DFT results

InY6Li (P-6m2) by PET-MAD-S 1.6 (machine-learned potential) -> formation energy -0.09 eV/atom
CaCd3Zn2O6 (P3m1) by DFT (LDA) (remark: doubtful: it includes the strain energy of another functional's geometry) -> formation energy -1.51 eV/atom
InGa2AlP4 (R3m) by DFT-PBEsol -> formation energy -0.38 eV/atom
Sn4GeSi3 (R3m) by DFT-PBEsol -> formation energy 0.18 eV/atom
SnCuPF (P4/mmm) by DFT-PBE -> formation energy -0.67 eV/atom
ZrTi3Si3Ge (Pm) by DFT-PBE (remark: doubtful: it includes the strain energy of another functional's geometry) -> formation energy -0.73 eV/atom
Rb2GeSnIBr5 (Pmmm) by DFT-PBEsol -> formation energy -1.21 eV/atom
TmMn6Sn6 (P6/mmm) by DFT-PBE -> formation energy -0.12 eV/atom
In2AlTe2S2 (P3m1) by optB88-vdW (remark: doubtful: it includes the strain energy of another functional's geometry) -> formation energy -0.48 eV/atom
SiSn (Pmm2) by DFT-PBEsol -> formation energy 0.15 eV/atom
CrPt3Si4 (R3) by DFT-PBE (remark: doubtful: it includes the strain energy of another functional's geometry) -> formation energy -0.38 eV/atom
GeZr2TiO8 (P-4m2) by DFT-PBE -> formation energy -2.70 eV/atom
CsCu2Br3 (Cmcm) by DFT (r2SCAN) -> formation energy -1.04 eV/atom
TiWRu2 (P4/mmm) by DFT-PBE -> formation energy -0.27 eV/atom
Mn3ZnF8 (P-42m) by DFT-PBEsol -> formation energy -2.18 eV/atom
AuZn (P63/mmc) by MACE-MPA-0 (machine-learned potential) -> formation energy -0.16 eV/atom; vs experiment: AuZn (Pm-3m): formation enthalpy -46.1 kJ/mol (298 K)
WMoBi2I2 (P-6m2) by DFT (LDA) -> formation energy 0.38 eV/atom
Co2MoVSb4 (P-6m2) by DFT (r2SCAN) (remark: doubtful: it includes the strain energy of another functional's geometry) -> formation energy 0.08 eV/atom
monoclinic tungsten diphosphide by vdW-DF-C09 (remark: doubtful: it includes the strain energy of another functional's geometry) -> formation energy -0.42 eV/atom
MgMnS2 (P-4m2) by r²SCAN+rVV10 -> formation energy -1.44 eV/atom
Si4C3Ge (P3m1) by DFT (r2SCAN) (remark: doubtful: it includes the strain energy of another functional's geometry) -> formation energy 0.04 eV/atom
Pt3Cu3Al2 (R-3m) by DFT (r2SCAN) (remark: doubtful: it includes the strain energy of another functional's geometry) -> formation energy -0.43 eV/atom
rhenium ditelluride (ReTe2) (P-3m1) by DFT (r2SCAN) (remark: doubtful: it includes the strain energy of another functional's geometry) -> formation energy 0.24 eV/atom
NiCuAl5 (Cm) by DFT-PBEsol -> formation energy -0.22 eV/atom